compound; symmetry; case; lab value; functional; remark; result
LaY3Po4; Pm-3m; -; -; AM05; -; density of states within about 0.4 eV of the Fermi energy 0.728 states/eV per atom
Al4InP2As3; No. 8; (010)-oriented surface, film 4.0 angstroms in thickness; -; PBEsol; -; γ_surf 0.67 J/m^2
LaRuIrB2; I-4m2; (100) surface, 7.8 Å film; -; SG4; -; density of states within about 0.2 eV of the Fermi energy 0.510 states/eV per atom
InAlPt4Hf4Sb2; No. 82; -; -; N12; -; electron band mass 0.73 m_e
Y8C3NSe4; R-3m; P substituting for Se (site 1 of 2), 1 in 8; -; r²SCAN; -; ΔE_sub 1.10 eV
Bi2Sb4Se4Te5; No. 1; Ge_Sb (site 3 of 4), 1/8 substitution; -; r2SCAN+D3(BJ); -; computed energy of the lowest unoccupied state relative to the highest occupied state 0.000 eV
MoScO4F; No. 12; neutral V_O (site 2 of 3), 28-atom supercell; -; HSE06; -; maximum host-atom displacement Δr_max 0.471 Å
VHf2C3; No. 139; (110)-oriented surface, film 9.0 angstroms in thickness; -; rev-vdW-DF2; doubtful: it includes the strain energy of another functional's geometry; γ_surf 1.67 J/m^2
CoMn5; No. 65; (100)-oriented surface, film 7.0 angstroms in thickness; -; PBEsol; doubtful; "mean nearest-neighbor separation 2.356 Å; film thickness t from the outermost nuclear positions 5.533 Å; minimum distance between any two atoms 2.286 Å"
α-SrSiO3; -; Cu_Si (site 2 of 2), 1/6 substitution; -; r²SCAN; -; ΔE_sub 9.85 eV
Co2NiCu5; Pmm2; neutral Cu-on-Co antisite (site 2 of 2), 32-atom cell, from the pure elements; -; r2SCAN+rVV10; -; formation energy E_f 0.05 eV
AgAuZr2; No. 123; -; -; HSE06; -; computed band-gap energy 0.00 eV
V4HfTiO10; Amm2; -; -; HSE06; -; "lattice constant a 10.06 Å; cell length b 3.757 Å; unit cell dimension c 9.977 Å"
InAgPt6; No. 123; neutral V_In, 32-atom supercell; -; TM; -; density of states within about 0.4 eV of the Fermi energy 0.845 states/eV per atom
FeNa3SiCO7; No. 11; -; -; BEEF-vdW; not the ground state; max. atomic spin moment ms 4.012 Bohr magnetons
CdSn2Te3; No. 69; -; -; PBEsol; -; computed band-gap energy 0.00 eV
MgSrS2O8; No. 148; neutral O_i, 48 atoms per supercell, pure elements as reference; -; PBEsol; -; formation energy E_f 2.68 eV
hexagonal delafossite CuScO2; -; Mn_Cu, 1/8 substitution; undoped CuScO2 (phase not stated): optical gap 3.3 eV; r²SCAN; -; "computed maximum bandgap in the neighbourhood of the Fermi energy 0.802 eV; computed energy of the lowest unoccupied state relative to the highest occupied state 0.430 eV"
Mg2AsPO7; Cm; -; -; LDA; -; "computed maximum bandgap in the neighbourhood of the Fermi energy 4.040 eV; computed energy of the lowest unoccupied state relative to the highest occupied state 4.040 eV"
KMnCl3; P4/mbm; -; -; BLYP; not the ground state; electron band mass 1.64 m_e
KAgF6; R-3m; (11-20) surface, 7.7 Å film; -; HSEsol; -; ionisation energy 11.50 eV
Ca10N4SeS3; No. 1; -; -; SevenNet-0 (machine-learned potential); -; K0 58 GPa
TiSn3SAsSe6; Pm; middle pair; -; PET-OMAD-S (machine-learned potential); doubtful: it includes the strain energy of another functional's geometry; E(pair) − E(isolated defects) -0.462 eV
Te2SeO7; No. 31; two-dimensional crystal, 2L; -; PBEsol+D3; -; E_vac − E_CBM 4.63 eV
U2N2Te; No. 139; (101)-oriented surface, film 3.7 angstroms in thickness; -; LDA; -; electron work function 2.65 eV
rhombohedral CrCl3; -; two-dimensional crystal, thickness 1 layer; -; LDA; -; magnetic moment 0.75 μ_B/atom
CaTaN2; R-3m; -; -; HISS+SOC; -; computed band-gap energy 0.00 eV
ZrS2; No. 166; two-dimensional crystal, 3L; -; rVV10; -; E_vac − E_CBM 5.59 eV
HfSnGe2O8; Pm; F substituting for O (site 6 of 8), 1 in 32; -; r²SCAN; -; "lattice constant a 4.603 Å; cell length b 3.081 Å; unit cell dimension c 9.277 Å; average bond length at the dopant site (3 nearest neighbors) 2.164 Å; per-atom volume change ΔV/V0 1.549 %"
SnPbS2; No. 12; (010)-oriented surface, film 10.3 angstroms in thickness; -; r²SCAN; -; γ_surf 0.37 J/m^2
CdCaBaPAs; No. 36; (100)-oriented surface, film 8.7 angstroms in thickness; -; HSE06; -; γ_surf 0.84 J/m^2
ScYGe2; No. 26; (110)-oriented surface, film 9.4 angstroms in thickness; -; SOGGA; doubtful: it includes the strain energy of another functional's geometry; γ_surf 1.49 J/m^2